Crystal; Space group; System; Method; Remark; Result
amorphous indium gallium oxide with an atomic In:Ga ratio of 3:1; -; "In atom (bonded to 6 O; 2.65 Å from the defect) at interstitial H (charge +1; as a hydroxyl; nearest metals In at 2.5 Å, In at 2.7 Å, In at 2.9 Å, In at 3.2 Å and In at 3.3 Å)"; LAK on r2SCAN geometries; "such values missed their lab check, which had only other elements; a learned potential made the glass"; nuclear quadrupole interaction constant C_Q(¹¹⁵In) -167 MHz
a shorted capacitor of polar (Pca21) Hf0.5Zr0.5O2 (001) between W(110) electrodes; -; 8 cation planes thick, ordered alloy, bcc W strained to fit the film, abrupt single-domain model, polarization counted from cubic fluorite, with Hf in place of all the outermost cations at its top interface, polarized toward the top interface, planes counted from the interface that the polarization points away from; r2SCAN+rVV10; not checked against measurements; "cation–anion polar displacement along the film normal in cation plane 2 0.29 Å; cation–anion polar displacement along the film normal in cation plane 3 0.30 Å; cation–anion polar displacement along the film normal in cation plane 4 0.31 Å; cation–anion polar displacement along the film normal in cation plane 5 0.31 Å; cation–anion polar displacement along the film normal in cation plane 6 0.32 Å; cation–anion polar displacement along the film normal in cation plane 7 0.32 Å"
bcc Mo Σ5 (001) twist grain boundary containing Ar; -; replacing the most tightly squeezed molybdenum atom, one solute atom for every 0.99 nm²; r2SCAN; this method missed its lab check; ΔE_seg (bulk Mo substitutional reference, negative = exothermic segregation) -1.25 eV
reactant complex of the gas-phase abstraction Cu(iPr-amd) + Cl → Cu(CH3CH(CH3)NC(CH2)NCH(CH3)CH3) + HCl; -; "doublet; iPr-amd: N,N'-diisopropylacetamidinate"; ωB97M-V//ωB97X-D3(BJ); not checked against measurements; enthalpy relative to the separated reactants at 298 K -323.5 kJ/mol
3C-SiC; F-43m; O on C's site next to O on C's site, 3C polytype, charge +2, Cs symmetry, atom: the defect's O with the longer distance to its nearest Si, with 3 Si as neighbours; r2SCAN; -; "largest principal self-force constant with all other atoms frozen 13.6 eV/Å²; self-force constant along the middle principal axis with the rest of the lattice frozen 13.0 eV/Å²; lowest eigenvalue of the single-atom Hessian (all other atoms frozen) 10.1 eV/Å²"
perovskite BaZrO3 with 1 C for Zr in 8 formula units; -; stress-free, space group Cm, pseudocubic axes a ≤ b ≤ c, single domain at 0 K and fixed strain; PBEsol; "the same calculation in r2SCAN+rVV10 missed its lab check; the cell is polar, so this may be a frozen ferroelectric's response"; "mean static relative permittivity 41.7; static relative permittivity along the a axis 39.1; total (electronic + ionic) dielectric constant along b 43.0; static k value in the c direction 43.0"
amorphous indium zinc oxide with an atomic In:Zn ratio of 2:1; -; "Zn atom (neighbours O at 1.94, 1.95 and 2.01 Å; H at 1.66 Å; nearest metal In at 2.94 Å; 1.66 Å from the defect) at an O vacancy with one H 4.4 Å away (charge -1; as H on metal; the missing O was bonded to 2 In and 2 Zn; the metals nearest to the vacant site are In at 1.8 Å, In at 2.0 Å, Zn at 2.2 Å, Zn at 3.2 Å and In at 3.5 Å)"; r2SCAN ΔSCF; "not checked against measurements; a learned potential made the glass; the structure isn't a minimum in HSE06; it may ionize in a larger cell; metals trap two of the electrons, and in HSE06 such forms are almost never as stable as charge +1; without the cell's charged background, about 0.2 eV higher per unit of positive charge"; Zn 2p binding energy relative to the average for zinc in the defect-free film 0.00 eV
amorphous indium zinc oxide with an atomic In:Zn ratio of 1:1; -; "In atom (bonded to 6 O; 3.93 Å from the defect) at an O vacancy (charge +2; the missing O was bonded to 1 In and 2 Zn; nearest metals Zn at 2.0 Å, In at 2.1 Å, Zn at 2.4 Å, Zn at 3.4 Å and Zn at 3.4 Å)"; HSE06 on r2SCAN geometries; "such values missed their lab check, which had only other elements; a learned potential made the glass; includes a lasting rearrangement of the glass; the sign means little, as η is near 1"; nuclear quadrupole interaction constant C_Q(¹¹⁵In) -122 MHz
amorphous In-Ga-Zn oxide (In:Ga:Zn = 2:1:3); -; "O atom (bonded to 2 In and 2 Zn; 3.59 Å from the defect) at an O vacancy (charge 0; the missing O was bonded to 3 In and 1 Zn; nearest metals In at 2.2 Å, In at 2.3 Å, Zn at 2.4 Å, Zn at 3.2 Å and Zn at 3.2 Å)"; HSE06 on r2SCAN geometries; "such values missed their lab check; a learned potential made the glass; it may ionize in a larger cell; includes a lasting rearrangement of the glass; the sign means little, as η is near 1"; ¹⁷O quadrupole coupling C_Q (eQV_zz/h) 3.42 MHz
acetylacetonate release Rh(C2H4)2(acac)* → Rh(C2H4)2* + acac* on rhodium (100); -; acac: acetylacetonate; rev-vdW-DF2; "this method missed its lab check; DFT didn't follow the whole path"; "forward activation barrier from the adsorbed reactant 0.79 eV; apparent activation energy relative to the gas-phase reactant -2.25 eV"
thermal ALD, film: NiAl, starting surface: NiAl(100), Al-terminated, pulse sequence: Ni(CO)4, Al(CH3)3; -; doses: 10 Pa for 2 s then 100 Pa for 10 s, with 5 s purges; a mean-field microkinetic model on r2SCAN+rVV10//rev-vdW-DF2 (worse than guessing on published processes); "this model missed its lab check; growth from the precursor alone may be false; the model has no sink for the precursor's carbon, so any that stays limits growth; saturation is unsure, as dense layers rebuild the surface; no growth of NiAl, with solid C favoured; that may be false, as this functional puts deposition too far uphill"; "net growth per cycle (GPC) of Al at 100 °C 0.00 atoms/nm²; net growth per cycle (GPC) of Ni at 100 °C 0.00 atoms/nm²"
gas-phase reaction Mo(CO)5 + HOSiH2OSiH2OH → MoH(OSiH2OSiH2OH)(CO)5; -; "second reactant: a molecular model of a pair of neighbouring silanols; surface modeled: silica"; r2SCAN-D4//ωB97X-D3(BJ); "not checked against measurements; the path may end in a higher isomer of the product"; H(products) − H(reactants) at 298 K -9.2 kJ/mol
Na/Ga co-substituted ZnO in the layered hexagonal phase, kept flat, with cation-site fractions of 8.33% and 8.33%, respectively; -; zero stress, one Zn40Na4Ga4O48 special quasirandom structure (SQS); HSE06 on r2SCAN+rVV10 geometries; not checked against measurements; "VBO vs. wurtzite phase, anion-site alignment -0.10 eV; conduction band minimum relative to that of the wurtzite phase, anion-aligned 0.09 eV"
amorphous In-Ga-Zn-O (In:Ga:Zn = 4:1:1); -; In atom (bonded to 6 O at 2.05 to 2.57 Å), no defects, quench #5; r2SCAN with semicore states; "such values missed their lab check, which had only other elements; a learned potential made the glass; the sign means little, as η is near 1"; nuclear quadrupole interaction constant C_Q(¹¹⁵In) -229 MHz
bare Cu(111); -; "band of the antisymmetric N-C stretch of CH3 bonded to N (mixed with the rock of CH3 bonded to N; the higher in wavenumber of 2 such; one mode per cell) at the reacting site after the step SiMe3(NMe2) → SiMe3* + NMe2*, 0.9 nm² cell"; PBEsol; the product may have lower forms; mean bond distance of the stretching bonds 1.459 Å
alpha-aluminum(III) oxide; -; La–Cl complex (La_Al–Cl_O), charge +1, atom: Cl with 3 Al at 2.14 to 2.24 Å, 1 La at 2.66 Å and 7 O at 2.68 to 2.76 Å, part of the defect; PBEsol ΔSCF on r2SCAN geometries; such values missed their lab check, which had only other elements; Cl 2p BE shift referenced to the chlorine-on-oxygen defect with charge +1 -0.38 eV
nickel monosilicide; No. 62; randomly placed Mg atoms on Si sites, concentration 6% on the silicon sublattice, 3.1 per 100 sites overall; LDA on PBEsol geometries; -; density of states at the Fermi level 0.25 states/(eV atom)
CH2CCHCHCHCHCC* dissociating to CCHCHCHCHCC* + CH2* on Al/Cu-terminated θ-CuAl2 (101); -; -; harmonic transition-state theory on RPBE//rev-vdW-DF2; a much lower path may exist; "log10(k1/s⁻¹), forward step, T = 200 °C 2.3; log10(k1/s⁻¹), forward step, T = 300 °C 4.4; log10(k1/s⁻¹), forward step, T = 400 °C 6.0; log₁₀(k_−1/s⁻¹), reverse step, per site with θ = 1 for each reacting adsorbate, T = 300 °C 5.9"
clean GaN(10-10) surface; -; "I atom (in H2ISi; bonded to Si, and to Ga of the surface) of reacted SiH2I2 (split into H2ISi (on Ga and N) and I (on Ga)), adsorbate coverage of 1.01 per nm²"; PBEsol ΔSCF on r2SCAN+rVV10 geometries; "its lab check passed, but had no case like this; other products may be lower"; binding energy Eb of the iodine 3d5/2 level with respect to the vacuum level of the surface without adsorbates (calibrated to one measured line) 625.52 eV
vanadium(III) nitride; No. 187; Si substituting for vanadium, element-rich limits at μi = μi(pure element) or where a vacancy formation energy reaches zero, other compounds neglected; r2SCAN; not checked against measurements; "Si impurity formation energy in the V-rich limit, referenced to bulk Si 4.03 eV; Si impurity formation energy in the N-rich limit, referenced to bulk Si 1.32 eV"
Pb adatom on single-layer 1T-PtS2; -; -; PBEsol; the same calculation in r2SCAN+rVV10 missed its lab check on metal adatoms; adsorption energy relative to the free atom (negative = bound) -1.859 eV
cubic lanthanum sesquioxide; No. 206; In substituting for La, 8a site, 6-fold coordinated by O, average neighbour distance 2.45 Å, at the chemical potentials giving the lowest formation energy, μ_In = -3.15 eV and μ_La = -7.53 eV referenced to the elements; r2SCAN with HSE06 band edges; not checked against measurements; "formation energy (charge +2, Fermi level at VBM) -0.08 eV; formation energy (charge 0, Fermi level at VBM) 1.04 eV; formation energy (charge -1, Fermi level at VBM) 5.41 eV; formation energy (charge -2, Fermi level at VBM) 8.76 eV; formation energy for EF in the middle of the band gap 1.04 eV"
amorphous indium zinc oxide with an atomic In:Zn ratio of 1:3; -; "O atom (bonded to 1 In and 3 Zn; 2.94 Å from the defect) at an O vacancy with one H 3.4 Å away (charge -1; as H on metal; the missing O was bonded to 3 In and 1 Zn; the metals nearest to the vacant site are In at 1.7 Å, Zn at 2.0 Å, Zn at 2.2 Å, Zn at 2.7 Å and Zn at 3.0 Å)"; r2SCAN; "not checked against measurements; a learned potential made the glass; it may ionize in a larger cell; metals trap two of the electrons, and in HSE06 such forms are almost never as stable as charge +1; without the cell's charged background, about 0.2 eV higher per unit of positive charge; with the core hole its sign may differ"; "O 1s binding energy shift in the initial-state approximation, relative to the O mean in the pristine film -0.11 eV; initial-state O 1s core-level binding energy shift relative to the same atom in the defect-free structure -0.13 eV"
wurtzite aluminium nitride; -; vacancy–B complex (V_N–B_Al), charge +3, Cs symmetry, local vibrational mode: the 2nd highest of 2; r2SCAN; may lie within the host's longitudinal optical band; "harmonic wavenumber ν̃ 952 cm-1; harmonic LVM frequency for ¹⁰B instead of ¹¹B at the defect B site 979 cm-1"
amorphous In-Ga-Zn oxide (In:Ga:Zn = 1:3:6); -; "O atom (bonded to 4 Zn; 3.11 Å from the defect) at interstitial H (charge -1; as H on metal; nearest metals Zn at 1.7 Å, Zn at 1.7 Å, Ga at 2.9 Å, Zn at 3.1 Å and Ga at 3.4 Å)"; r2SCAN; "such values missed their lab check; a learned potential made the glass; usually not the lowest form at this charge"; "¹⁷O quadrupole coupling C_Q (eQV_zz/h) 2.32 MHz; electric-field-gradient (EFG) asymmetry η 0.35"
clean TiN(100) surface; -; Cl atom (bonded to Ti of the surface) of reacted PCl3 (split into Cl2P (on Ti) and Cl (on Ti)), adsorbate coverage of 0.86 per nm²; PBEsol ΔSCF on r2SCAN+rVV10 geometries; "its lab check passed, but had no case like this; other products may be lower"; Cl 2p3/2 core-level binding energy (CLBE, Fermi-level reference, aligned to one measured peak) 198.00 eV
gaseous InMe(O2CH); -; name: (formato)(methyl)indium; G0W0@ωB97X-D3(BJ)//ωB97X-D3(BJ); not checked against measurements; "binding energy of the occupied level numbered 7 from the HOMO, degenerate sets counted once 14.3 eV; binding energy of the occupied level numbered 8 from the HOMO, degenerate sets counted once 15.2 eV; binding energy of the occupied level numbered 9 from the HOMO, degenerate sets counted once 15.8 eV; binding energy of the occupied level numbered 10 from the HOMO, degenerate sets counted once 16.8 eV; binding energy of the occupied level numbered 11 from the HOMO, degenerate sets counted once 20.1 eV; binding energy of the occupied level numbered 12 from the HOMO, degenerate sets counted once 22.0 eV"
Mn adatom on free-standing monolayer 2H-WSe2; -; -; r2SCAN+rVV10; such values missed their lab check; "ε(+/0) − Ev 1.16 eV; Ec − ε(+/0) 0.54 eV; Fermi-level position of the +1/0 charge-state transition, with the vacuum level as zero -4.19 eV"
TiB2; P6/mmm; N trapped at a vacancy of B, N next to 3 B, including the vacancy's formation, N taken from N2 gas, removed B referred to the pure element; r2SCAN+rVV10 on rescaled r2SCAN geometries; not checked against measurements; "E_sol (no ZPE) 2.88 eV; E_sol incl. r2SCAN ZPE 2.88 eV"
amorphous In-Ga-Zn-O (In:Ga:Zn = 1:4:1); -; "O atom (bonded to 3 Ga; 3.74 Å from the defect) at interstitial H (charge -1; as a hydroxyl; nearest metals Ga at 2.5 Å, In at 2.7 Å, In at 2.8 Å, In at 3.2 Å and Ga at 3.2 Å)"; r2SCAN; "such values missed their lab check; a learned potential made the glass; metals trap two of the electrons, and in HSE06 such forms are almost never as stable as charge +1"; "¹⁷O quadrupole coupling C_Q (eQV_zz/h) 5.06 MHz; electric-field-gradient (EFG) asymmetry η 0.50"
(2×1)-reconstructed Si0.5Ge0.5(100) surface with each dimer atom capped by a single H; -; gain peak (mostly the rock of CH3 bonded to N) in the infrared difference spectrum (after less before, reacting groups only, field normal to the surface, 20 cm-1 line width) of the step Si-H* + Hf(NEtMe)4 → Si-Hf(NEtMe)3* + HNEtMe, cell area 1.2 nm²; r2SCAN+rVV10; "not checked against measurements; one random arrangement of the alloy; the product may have lower forms"; integrated absorption intensity A gained per cell, as for one IR line of equal height 9.8 km/mol
bare bixbyite In2O3(111); -; "etch step *InF + HF(g) → *InF-F + H (on 1 O) (HF splitting its H-F bond; once the site has reacted with 1 HF), 1.78 nm² cell"; r2SCAN+rVV10; charges from the smooth valence density; Σq_Bader (gas-derived atoms, products adsorbed) -0.06 e